Calculated properties

We ran PET-OMAD-S (machine-learned potential) on Ba3HfZr2O9 (space group Cmmm) (+0.5% (001) biaxial strain) and found that its V/N is 15 Å³/atom.

When CdSn5O6 (space group Cm) (keeping the MgSn5O6 lattice) is calculated with PBE+D3(BJ), the average nearest-neighbor distance is 2.213 Å and the average nearest-neighbor distance at the 4-coordinate Cd site is 2.299 Å.